First-principles data

crystal  space group  theory  calculated least direct gap [eV]
AgCd₂InSe₄  I4̄2m  DFT-HSE06  1.19